formula; space group; functional; result
Sr5Al2Sn5; C2/m; r2SCAN; "electric field gradient Vzz at Al 1.42 ×10²¹ V/m²; ηQ(Al) 0.52; unsigned quadrupole coupling constant (QCC) of Al 5.04 MHz; Al NQR frequency ν_NQR (highest line) 1.44 MHz"
Zr3NiRhPtAl3; P-6; r2SCAN; "interband imaginary permittivity ε″ at 3 eV 15; interband imaginary permittivity ε″ at 5 eV 10"